DFT results

Within mTASK, NaLiRaSnSe4 in I-4 is found to have a median photon energy of the optical transitions of 7.633 eV.
Mg2Cd2S2TeSe in Pm was studied in mTASK, where its median photon energy of the optical transitions equals 8.000 eV.
Fr2PtF6 in Fm-3m (on the lattice of Fr2NiF6) was studied in DFT-PBEsol, where its median photon energy of the optical transitions equals 11.34 eV.
SnO2 in Ama2 was studied in DFT (r2SCAN), where its median photon energy of the optical transitions equals 8.585 eV.
SbN9 in R-3 (P = 0.5 GPa) was studied in r2SCAN+D3(BJ), where its median photon energy of the optical transitions equals 5.808 eV.
Ca2HgO2I2 in C2/m was studied in DFT-PBEsol, where its median photon energy of the optical transitions equals 5.959 eV.
RhBiSe in P213 (P = 3 GPa) was studied in DFT (r2SCAN), where its median photon energy of the optical transitions equals 2.135 eV.
Within r2SCAN+D3(BJ), GaCl3 (gallium trichloride) in P-1 (P = 8 GPa) is found to have a median photon energy of the optical transitions of 9.501 eV.
Within DFT (LDA), Ga2SeSTe in Cc (shear strain of +4.5% between the [010] and [001] directions) is found to have a median photon energy of the optical transitions of 4.599 eV.
Within rev-vdW-DF2, ZnSeO4 in I41/a (-0.75% uniaxial strain along [100]) is found to have a median photon energy of the optical transitions of 8.320 eV.
Within DFT (r2SCAN), Pd2PtCd2O8 in C2/m (same cell size and shape as Pd2PtZn2O8) is found to have a median photon energy of the optical transitions of 4.618 eV.
SeO2 in Pmc21 (+1% biaxial strain in the (010) plane) was studied in HSE06+BSE, where its median photon energy of the optical transitions equals 7.293 eV.